* chlorine-covered germanium (110) surface, neutral N atom on Ge's site, 1.36 nm² cell: rev-vdW-DF2//r2SCAN+rVV10 (remark: r2SCAN+rVV10 missed its lab check; includes the strain of a crowded layer) segregation energy from the sixth atomic layer to the second atomic layer, negative if favourable -0.68 eV, subsurface segregation energy from layer 6 to layer 3, negative if favored -0.21 eV, segregation energy to the 4th atomic layer from the 6th (negative = energetically favored) -0.11 eV, energy of segregation from the sixth to the first atomic layer, with the Cl on the top-layer site released as ½ Cl2 gas (negative if favourable) -0.64 eV
* hydrogen-covered germanium (110) surface, neutral Se atom on Ge's site, 1.36 nm² cell: RPBE//r2SCAN+rVV10 (remark: r2SCAN+rVV10 missed its lab check; includes a rearrangement of the surface) segregation energy from the sixth atomic layer to the second atomic layer, negative if favourable -0.67 eV